Computed values

TiMoGeC3 [P3m1]; HSE06; formation energy from the elements 0.23 eV/atom
Ca4BiSe2I [I4/mmm]; LDA; formation energy from the elements -1.69 eV/atom
Li2MgGa [Fm-3m]; BEEF-vdW; formation energy from the elements -0.21 eV/atom
CdMoN2 [P63mc]; r2SCAN; formation energy from the elements -0.19 eV/atom
LiYSe2 [R3m]; HSE06 (remark: doubtful: it includes the strain energy of another functional's geometry); formation energy from the elements -1.87 eV/atom
Zr2SSe2Te [P3m1]; HSE06 (remark: doubtful: it includes the strain energy of another functional's geometry); formation energy from the elements -1.47 eV/atom
Sc2SbTe [P-6m2]; HSE06 (remark: doubtful: it includes the strain energy of another functional's geometry); formation energy from the elements -1.27 eV/atom
BaZn4Si3 [P4/mmm]; r2SCAN; formation energy from the elements -0.19 eV/atom
CsKSe [F-43m]; PBEsol; formation energy from the elements -1.06 eV/atom
B4AsSb3 [R3m]; LDA (remark: doubtful: it includes the strain energy of another functional's geometry); formation energy from the elements 0.33 eV/atom
Ti3Si4 [I4/mmm]; PET-OMat-S (machine-learned potential); formation energy from the elements -0.39 eV/atom
Pb5SeTe4 [C2/m]; PET-OMat-S (machine-learned potential); formation energy from the elements -0.44 eV/atom
Li2SnGeSe3S [Cm]; PBEsol; formation energy from the elements -0.71 eV/atom
alpha-Sr2VO4 [I4/mmm]; TPSS (remark: doubtful: it includes the strain energy of another functional's geometry); formation energy from the elements -2.82 eV/atom
Cs2HfCl6 [Fm-3m]; MACE-MPA-0 (machine-learned potential); formation energy from the elements -2.17 eV/atom
Ti3V3C2N4 [P3m1]; PBEsol; formation energy from the elements -1.29 eV/atom
Li2CN2 [R-3m]; r2SCAN; formation energy from the elements -0.83 eV/atom
Hf2Ru6B [Fm-3m]; r2SCAN; formation energy from the elements -0.42 eV/atom
BaSr3Mg2As4 [Cm]; LDA (remark: doubtful: it includes the strain energy of another functional's geometry); formation energy from the elements -1.08 eV/atom
Nb2VZn [P4/mmm]; rVV10; formation energy from the elements 0.00 eV/atom
CaZrPt2Al [I-4m2]; mBEEF; formation energy from the elements -1.06 eV/atom
Zn3TaVO8 [Cmc21]; PBEsol; formation energy from the elements -2.05 eV/atom
Ca4P2IBr [P2/m]; PBEsol; formation energy from the elements -1.57 eV/atom
AgTe2 [C2/c]; PBEsol; formation energy from the elements -0.01 eV/atom